monoclinic CoCuNi2 [No. 10]; EAM (force field); bulk modulus K 168 GPa
rhombohedral Ga2N7Sc2Y3 [No. 166]; PET-MAD-S 1.6 (machine-learned potential); bulk modulus K 178 GPa
monoclinic Ba2Ga3In [No. 8]; DFT (PBEsol); bulk modulus K 38 GPa
cubic CaIn3Pd4 [No. 229]; DFT (r2SCAN); bulk modulus K 111 GPa